Calculated properties

Crystal & Space group & System & Theory & Remark & Result \\
\hline
tetragonal AlInN2 & P-4m2 & - & GGA-PBEsol & - & cell volume per atom 12.8 Å3/atom \\
monoclinic Au4H4SeS3 & Cm & (100) biaxial strain, ε = -0.8% & r2SCAN+D3(BJ) & without LO-TO splitting & maximum zone-center phonon frequency (no LO-TO splitting) 2517 cm-1 \\